Within PBEsol, a Mg$_{\mathrm{Hg}}$ center (11-fold site) in Hg (#191) (1 out of 27) is found to have a mean distance from the doped site to its 11 nearest neighbours of 3.162 Å and a change in volume per atom of -1.502 %.